DFT results

Compound  Space group  System  Functional  Shortest C–Ge separation, defect charge +1 [Å]  Shortest C–Ge separation, defect charge 0 [Å]  Shortest C–Ge separation, defect charge -1 [Å]
diamond-cubic Ge  Fd-3m  interstitial C  DD-RSH-CAM  1.87  1.87  1.90